chromium thiophosphate (CrPS4) in C2/m, No. 12 was studied in DFT-LDA (remark: doubtful), where its directional harmonic mean hole mass ⟨1/mh*⟩⁻¹ equals 0.992 mₑ.
Within r2SCAN meta-GGA, the (10-10) surface of CaMg2 in P63/mmc (5.4 Å film) is found to have an electron work function of 2.98 eV.